formula, symmetry, case, theory, length of lattice vector a [Å], lattice parameter c [Å], ρ_calc [g cm⁻³], average nearest-neighbour interatomic distance [Å], smallest first-neighbour distance of germanium [Å], longest Ge–X distance (X = first-shell neighbor) [Å]
ordered Ge0.5Si2.5N4, "R-3m, no. 166", +0.8% biaxial strain in the (0001) plane, DFT (PBE), 5.606, 13.66, 4.356, 1.837, 1.973, 1.973